Computed values

tetragonal Sc4Zr5 (I4/mmm, tetragonal) was studied in mBEEF, where its electronic DOS in a window of about ±0.2 eV centered on the Fermi energy equals 1.298 states/eV per atom.
Within r²SCAN, the (110) surface of SrSc4Ni5 (P4/mmm) (4.5 Å film) is found to have a surface energy of 1.09 J/m2.
tetragonal NbIr2 (101) (I41/amd, tetragonal) (7.7 Å thick film) was studied in PBEsol, where its surface energy equals 3.35 J/m2.
Within HSE06, monoclinic Pb3Zn2S2Te3 (010) (Cm, monoclinic) (4.1 Å thick film) is found to have an average nearest-neighbor distance of 2.551 Å, a slab thickness d between the centres of the outermost atoms of 3.181 Å and a shortest interatomic distance of 2.275 Å.
Within optB86b-vdW, the (001) surface of HfMoGe (Pnma) (4.1 Å film) is found to have a calculated E_gap of 0.00 eV.
Within HSE06, rhombohedral Ta3W3Mo (11-20) (R3m, rhombohedral) (9.0 Å thick film) (remark: doubtful: it includes the strain energy of another functional's geometry) is found to have a surface energy of 3.17 J/m2.
The Hf_Ca defect in triclinic CaGe2O5 (sublattice concentration 1/4) was studied in r2SCAN+SOC (remark: doubtful: it includes the strain energy of another functional's geometry), where its substitution energy equals 1.70 eV.
Within HSE06, tetragonal BaPdAlSi2 (100) (I-4m2, tetragonal) (8.6 Å thick film) (remark: doubtful: it includes the strain energy of another functional's geometry) is found to have a surface energy of 0.92 J/m2.